Computed values

Within DFT (r2SCAN), α-WC ((10-10) plane strained biaxially by +2.25%, remaining dimensions unchanged) is found to have a DOS within ~0.2 eV of EF of 0.121 states/eV per atom, an intraband plasma frequency ωp (isotropic average) of 2.879 eV, a direction-averaged ρλ of 33.75 10⁻¹⁶ Ω m², a strain energy of 32.52 meV per atom and an average in-plane stress (tensile positive) of 21.11 GPa. Within DFT-PBEsol, half-Heusler ScNiSb ((111)-plane biaxial strain: +1%) (remark: without LO-TO splitting) is found to have a highest phonon wavenumber at q = 0 (without LO–TO splitting) of 244 cm-1.